| compound | space group | case | method | result |
|---|---|---|---|---|
| MnAl6Sn2 | P-62m | - | GGA-PBEsol | lowest zone-center optical phonon frequency (negative if imaginary) 64.14 cm^-1 |
| Ag3GeF7 | R3m | +1.5% uniaxial strain along [11-20] | evGW@r2SCAN | calculated E_gap 4.28 eV |
| NbW3SSe7 | P3m1 | - | rev-vdW-DF2 | density of electronic states g(E) within roughly 0.4 eV on either side of the Fermi level 0.248 states/eV per atom |
| C2H6N10S2 | P-1 | +0.5% biaxial strain in the (001) plane | rVV10 | E_strained − E_unstrained 0.077 meV per atom; average of the two in-plane principal stresses (tension taken as positive) 0.207 GPa |
| Au4Cu3 | I4/mmm | - | optB88-vdW | volume per atom 15.6 Å^3/atom |
| Ga2AlP3 | Cm | - | WC | volume per atom 20.6 Å^3/atom |
| Sr2PtI | P21/m | - | GGA-PBEsol | volume per atom 31.6 Å^3/atom |
| Ga4B3P7 | R3 | - | GGA-PBEsol | volume per atom 15.9 Å^3/atom |
| Sn3Zn3Se5Te | P3m1 | - | GGA-PBEsol | volume per atom 29.3 Å^3/atom |
| KAsNb2O6 | Amm2 | at 6 GPa | r²SCAN | volume per atom 12.8 Å^3/atom |
| NbNi5 | C2/m | - | HSEsol | density of electronic states g(E) within roughly 0.2 eV on either side of the Fermi level 0.412 states/eV per atom |
| Mn2FeCo | Amm2 | -0.5% biaxial strain in the (001) plane | MEAM (force field) | volume per atom 11.8 Å^3/atom |